First-principles data

## GaN(101̄0) fully covered with Ga-NH₂ and N-H groups (one NH₂ per top Ga, one H per top N), Cl atom (no bond to the surface; accepting 5 H bonds from N) of reacted HCl (split into Cl (with no bond to the surface) and H (on N)), surface coverage 1.01 nm⁻²
r2SCAN+rVV10 results
remark: other products may be lower
shortest d(H···A) of the accepted N–H···A hydrogen bonds: 2.08 Å
vertical offset Δz from the highest non-H atom of the pre-adsorption surface: 1.0 Å